r²SCAN predicts that HfPt (#129) has a calculated energy gap of 0.00 eV.